a-InGaZnO4, O atom (bonded to 2 In and 2 Ga; 3.12 Å from the defect) at an O vacancy holding one H (charge +1; as H on metal; the missing O was bonded to 3 In and 1 Zn; nearest metals Zn at 1.8 Å, In at 2.2 Å, In at 2.3 Å, In at 2.5 Å and Zn at 3.0 Å) / HSE06 on r2SCAN geometries (remark: such values missed their lab check; a learned potential made the glass) / quadrupole coupling C_Q of ¹⁷O: 3.16 MHz